Simulation summary

r2SCAN meta-GGA gives a neutral Pt-on-Co antisite (PtCo) in CoPtNi₆ in P4/mmm (32-atom cell) a density of states within about 0.4 eV of the Fermi level of 1.097 states/eV per atom, a spin polarisation near the Fermi level of -70.87 %, a net spin moment of the cell of 25.34 μB and a largest spin moment on one atom of 2.041 μB.

HISS predicts that Fe₃PtNi₂ in Pmma has a density of states within about 0.4 eV of the Fermi level of 0.234 states/eV per atom, a spin polarisation near the Fermi level of -17.76 % and a largest spin moment on one atom of 3.488 μB.

DFT-LDA predicts that substitutional Ti on the vanadium site (Ti_V) (next to 3 Ge and 7 Si) in V₂Mo₂Ge₃Si₅ in Amm2 (1 in 6) has a density of states within about 0.4 eV of the Fermi level of 0.357 states/eV per atom.

DFT (PBEsol) predicts that a neutral vacancy on the B sublattice (VB) (10-fold site) in Mn₅B₃ in Fmmm (32-atom cell) (remark: doubtful: it relaxed to a cell whose proportions differ from the given one's by over 8%) has a density of states within about 0.4 eV of the Fermi level of 0.937 states/eV per atom, a spin polarisation near the Fermi level of 37.64 %, a net spin moment of the cell of 24.02 μB and a largest spin moment on one atom of 1.333 μB.

HSE06 hybrid DFT gives YIrGe in Pnma a density of states within about 0.4 eV of the Fermi level of 0.252 states/eV per atom.

r2SCAN meta-GGA predicts that a neutral Ni-on-Rh antisite (NiRh) (site 1 of 3) in Ta₂Rh₃Ni₃ in Pmmm (32-atom cell) has a density of states within about 0.4 eV of the Fermi level of 0.470 states/eV per atom.

HSE06 hybrid DFT predicts that a neutral vacancy on the Ge sublattice (VGe) in Ba₃Ge₂Si₂ in Immm (35-atom cell) has a density of states within about 0.4 eV of the Fermi level of 0.462 states/eV per atom.

vdW-DF-cx predicts that substitutional Cr on the W site (CrW) in TaWS₄ in P6̄m2 (1 in 4) has a density of states within about 0.4 eV of the Fermi level of 0.351 states/eV per atom.

DFT (PBEsol) gives a neutral O interstitial in Mg3Hf2TaN6 in C2/m (36-atom cell) a density of states within about 0.4 eV of the Fermi level of 0.092 states/eV per atom.

r2SCAN+SOC predicts that substitutional Pb on the W site (PbW) in tungsten digermanide (WGe₂) in I4/mmm (20% Pb) has a density of states within about 0.4 eV of the Fermi level of 0.359 states/eV per atom.

r2SCAN meta-GGA gives substitutional Bi on the Au site (BiAu) in Au₂AgAlTe₄ in I4̄2m (1 in 8) a density of states within about 0.4 eV of the Fermi level of 0.486 states/eV per atom.

GAM gives Ga5AlN3As3 in P31m a density of states within about 0.4 eV of the Fermi level of 0.118 states/eV per atom.

HSE06 hybrid DFT gives Ca₂Pd₂Ag in C2/m a density of states within about 0.4 eV of the Fermi level of 0.279 states/eV per atom.

DFT-LDA gives manganese aluminum (MnAl) in Pm3̄m a density of states within about 0.4 eV of the Fermi level of 1.162 states/eV per atom, a spin polarisation near the Fermi level of -65.48 % and a largest spin moment on one atom of 1.912 μB. When MnAl (τ, P4/mmm) is measured, the ordered moment is 1.94 μB (for Mn).

DFT (PBEsol) predicts that substitutional Sc on the Ca site (ScCa) in CaPtSiGe₂ in I4mm (1 in 5) has a density of states within about 0.4 eV of the Fermi level of 0.313 states/eV per atom.

DFT-LDA gives S substituting for Te (6-fold site) in Sb8Te3 in C2/m (1 in 9) (remark: doubtful) a density of states within about 0.4 eV of the Fermi level of 0.186 states/eV per atom.

r2SCAN meta-GGA predicts that substitutional Zr on the In site (ZrIn) in D019 Ti₃In in P6₃/mmc (16.7% Zr) has a density of states within about 0.4 eV of the Fermi level of 1.109 states/eV per atom.

r2SCAN meta-GGA predicts that WRuCo₂ in P4/mmm has a density of states within about 0.4 eV of the Fermi level of 0.750 states/eV per atom.

HSEsol predicts that Ru substituting for Fe in ScFe4P2 in P42/mnm (1 in 16) has a density of states within about 0.4 eV of the Fermi level of 0.289 states/eV per atom, a spin polarisation near the Fermi level of -37.01 %, a net spin moment of the cell of 41.24 μB and a largest spin moment on one atom of 3.039 μB.

r2SCAN meta-GGA predicts that substitutional Zr on the Fe site (ZrFe) in L12 Ni₃Fe in Pm3̄m (1 in 8) has a density of states within about 0.4 eV of the Fermi level of 0.573 states/eV per atom, a spin polarisation near the Fermi level of -54.32 %, a net spin moment of the cell of 37.74 μB and a largest spin moment on one atom of 3.298 μB.

r2SCAN meta-GGA gives HfIrAl₂ in Cmcm a density of states within about 0.4 eV of the Fermi level of 0.427 states/eV per atom.

r2SCAN meta-GGA predicts that TaWSe4 in P-6m2 has a density of states within about 0.4 eV of the Fermi level of 0.361 states/eV per atom.

r2SCAN meta-GGA gives substitutional Ta on the U site (TaU) in UMoB₄ in Cmmm (1 in 4) a density of states within about 0.4 eV of the Fermi level of 0.475 states/eV per atom, a spin polarisation near the Fermi level of 18.29 % and a largest spin moment on one atom of 1.443 μB.

MS-PBEl predicts that substitutional Zr on the Ti site (ZrTi) in NiAs-type titanium(II) sulfide (1 in 18) has a density of states within about 0.4 eV of the Fermi level of 0.576 states/eV per atom.